[HISS] interstitial H near the Al2O3–GaAs(001) interface (As-terminated GaAs), 8.8 Å into the GaAs from interface 1, the upper As-terminated (001) face of GaAs against Al2O3, bonded to 1 As + 1 Ga at charge +1, bonded to 1 Ga at charge -1 (remark: one site in one model; shallow levels aren't counted): preferred charge state in the p-type limit (Fermi level at the GaAs VBM) = 1 e, stable charge q at the GaAs conduction-band edge Fermi level position = -1 e